[transition-state theory on optB88-vdW//r²SCAN+rVV10 (no better than guessing on published processes)] clean (111) surface of copper in comparison with amorphous SiO2 bearing 4.1 OH per square nanometer, initial uptake of bis(ethylbenzene)molybdenum with no inhibitor, precursor at 10 Pa (remark: r2SCAN+rVV10 missed its lab check on sticking probabilities; first steps on ideal surfaces, not a film's selectivity; one patch of a glass that a learned potential made; the limits are for a further step that takes 1 s or no time; the slab has a lower form; this approach missed its lab check on selectivity; uptake on Cu(111) is rough; uptake on SiO2 is rough): lower limit of log10 of the uptake rate on Cu(111) over that on SiO2 (150 °C) = 0.0, lower limit of log10 of the uptake rate on Cu(111) over that on SiO2 (250 °C) = -3.0, lower limit of log10 of the uptake rate on Cu(111) over that on SiO2 (350 °C) = -2.3, upper limit of log10 of the uptake rate on Cu(111) over that on SiO2 (150 °C) = 3.2, upper limit of log10 of the uptake rate on Cu(111) over that on SiO2 (250 °C) = 6.3, upper limit of log10 of the uptake rate on Cu(111) over that on SiO2 (350 °C) = 3.6